Calculations on Ta2O5 in I4/mmm with HSE06@PBE yield a calculated band gap of 3.50 eV. Experiment gives Ta2O5 (phase not stated) a band gap of 4.0 eV (approximate).
Calculations on W3NbS8 in Pmm2 with PBE+D3(BJ) yield a longest distance from Nb to its first shell of neighbours of 2.451 Å.